Calculated properties

formula & space group & method & result \\
\hline
monoclinic Ba3AuGa & C2/m & DFT-r2SCAN & resistivity times mean free path along worst axis 68.3 ×10⁻¹⁶ Ω m²; spin polarisation of current -2 % \\
tetragonal Hf2VZn & P4/mmm & DFT-r2SCAN & resistivity times mean free path along worst axis 44.6 ×10⁻¹⁶ Ω m² \\
Ca3Ga4Ge4 & Immm & DFT-r2SCAN & resistivity times mean free path along worst axis 35.4 ×10⁻¹⁶ Ω m² \\
rhombohedral CaCu5 & R32 & DFT-r2SCAN & resistivity times mean free path along worst axis 18.6 ×10⁻¹⁶ Ω m² \\
orthorhombic Mn5Co6Sb & Immm & DFT-r2SCAN & resistivity times mean free path along worst axis 20.4 ×10⁻¹⁶ Ω m²; spin polarisation of current 100 % \\
tetragonal BaPtZnGe2 & I-4m2 & DFT-r2SCAN & resistivity times mean free path along worst axis 21.1 ×10⁻¹⁶ Ω m² \\
tetragonal CoNiZn2 & P4/mmm & DFT-r2SCAN & resistivity times mean free path along worst axis 16.6 ×10⁻¹⁶ Ω m² \\
orthorhombic URe2 & Cmcm & DFT-r2SCAN & resistivity times mean free path along worst axis 17.2 ×10⁻¹⁶ Ω m²; spin polarisation of current -33 % \\
Y6IrS4 & Cmcm & DFT-r2SCAN & resistivity times mean free path along worst axis 48.9 ×10⁻¹⁶ Ω m²; spin polarisation of current 1 % \\
orthorhombic ScZr2Sn & Cmcm & DFT-r2SCAN & resistivity times mean free path along worst axis 149 ×10⁻¹⁶ Ω m² \\
orthorhombic Mg5Au6Ge & Cmmm & DFT-r2SCAN & resistivity times mean free path along worst axis 14.9 ×10⁻¹⁶ Ω m² \\
orthorhombic Ca2GaSi & Amm2 & DFT-r2SCAN & resistivity times mean free path along worst axis 96.2 ×10⁻¹⁶ Ω m² \\